HSE06 run on h-BN in P63/mmc, N on B's site, at the measured lattice, charge -1, spin 1/2, about Cs symmetry, nucleus: N with 1 N at 1.42 Å and 2 B at 1.43 to 1.47 Å, 1.42 Å from the atom with the most spin, mean of 2 alike (remark: a lower, rearranged state exists) finished: p contribution to the site's PAW-sphere spin magnetisation = -0.003 electrons
HSE06 + one-dimensional multiphonon theory run on diamond cubic Si in Fd-3m, N on Si's site next to interstitial O, net spin 1 μB at charge 0 and 0 μB at charge -1 (remark: from an extrapolated curve; other routes probably dominate; such values missed their lab check badly, and real capture can be far faster) finished: direct nonradiative multiphonon hole capture cross section at T = 300 K, initial charge state -1 = 1.8e-18 cm², direct nonradiative multiphonon hole capture cross section at T = 150 K, initial charge state -1 = 2.6e-20 cm², direct nonradiative multiphonon hole capture cross section at T = 450 K, initial charge state -1 = 2e-17 cm², Cp (300 K, direct multiphonon capture, defect charge q = -1 before capture) = 2.7e-11 cm³/s, apparent activation energy Eσ for hole capture at charge -1, from the cross-section near 300 K = 0.16 eV
RPBE//r2SCAN+rVV10 run on otherwise H-covered Ge(001)-2×1, reaction P(SiH3)3(g) → P(SiH3)2* + SiH3* (dissociative adsorption) at the two atoms of one dimer (bare Ge and bare Ge), 2.56 nm² cell (remark: not checked against measurements) finished: reactant adsorption energy (negative if bound) = -0.11 eV, E(product) − E(separated reactants) = -0.72 eV
HISS run on P_Si–H complex near the Si(001)/Si3N4 interface, 9.3 Å deep in Si, measured from interface 1 (remark: one site in one model; not checked against measurements) finished: binding energy of H relative to a free H atom (positive if bound), charge state +1 before and after binding = 0.73 eV
r2SCAN+rVV10 run on one Cd atom on free-standing monolayer h-BN with a four-atom hole (one N and its three neighbours) whose 6 rim atoms are replaced by O (remark: this method missed its lab check) finished: −ΔE_ads at the most stable site, relative to the free atom = 0.25 eV, energy at the penetration transition state, referenced to the free atom = 1.50 eV, E_f at the lowest-energy site (μ_Cd = bulk Cd) = 1.07 eV, energy relative to bulk Cd at the transition state for passing through = 2.83 eV, energy at the most stable site relative to an adatom on the pristine sheet = -0.08 eV, relative energy of the pass-through transition state (zero: adatom on pristine sheet) = 1.68 eV
CCSD(T)//ωB97X-D3(BJ) run on the gas-phase dissociative ionization e⁻ + MoCp(NH2)2 → Mo(NH2)2 + Cp⁺ + 2 e⁻ (remark: not checked against measurements; a ground state's spin is unsure) finished: 0 K thermochemical limit for the reaction = 11.89 eV
PW6B95-D3(BJ)//ωB97X-D3(BJ) run on gas-phase ligand exchange between WH(O)F3 and BH3 to form WH2(O)F2 and BH2F (remark: not checked against measurements) finished: TS enthalpy at 298 K relative to separated reactants (singlet pathway, step 2 of 2) = -50.3 kJ/mol
PBE0-D3(BJ)//ωB97X-D3(BJ) run on gas-phase dissociative electron attachment e⁻ + Si(OMe)3(dmp) → Si(OMe)2(dmp) + OCH3⁻, dmp: 3-dimethylaminopropyl (remark: not checked against measurements) finished: 0 K thermochemical limit for the reaction = 3.40 eV
RPBE run on near-interface Ga dangling bond with three N back-bonds at Al2O3/Al0.25Ga0.75N(0001), 0.9 Å into the Al0.25Ga0.75N from interface 1, the Ga face, (0001), of Al0.25Ga0.75N against Al2O3, total charge 0, reaction: among the atoms of Ga-F + H2O, a step that breaks Ga-F, O-Al, Al-F and O-H and forms O-H, Al-O and Al-F (remark: one path at one site in one model; the reactants have a lower arrangement; not checked against measurements) finished: initial state (IS) energy with the noninteracting neutral passivated defect and H2O gas molecule as the reference = 1.30 eV
PBE0-D3(BJ)//ωB97X-D3(BJ) run on the product complex of the gas-phase protolysis Nb((CH3)3CN)(N(CH3)2)3 + CH3OH → Nb((CH3)3CN)(N(CH3)2)2(CH3O) + HN(CH3)2, singlet (remark: not checked against measurements) finished: relative enthalpy ΔH at 298 K (isolated reactants taken as zero) = -98.7 kJ/mol
r2SCAN molecular dynamics run on α-quartz SiO2(10-10) with 7.6 vicinal silanols per nm², recoil ejection of O from the surface, momentum imparted along the outward normal to O lying 1.12 Å below the uppermost atom and held to the surface by 2 O-Si bonds, 1.31 nm² surface cell at 0 K (remark: not checked against measurements) finished: est. post-escape outward K.E. of O (recoil energy 12.52 eV) = 0.83 eV, est. post-escape outward K.E. of O (recoil energy 13.58 eV) = 2.50 eV
DD-PBE0 on HSE06 geometries run on corundum (Al2O3), vanadium-on-aluminum substitution, charge +1, spin 1/2, about C1 symmetry, nucleus: O with 1 V at 1.80 Å and 3 Al at 1.91 to 2.07 Å, 1.8 Å from the atom with the most spin finished: ¹⁷O A_iso = 5.95 MHz, anisotropic ¹⁷O hyperfine coupling constant b (A∥ = a + 2b) = 0.91 MHz, nuclear quadrupole coupling constant of ¹⁷O = 1.82 MHz, integrated spin magnetization in the atom's Voronoi volume = -0.025 electrons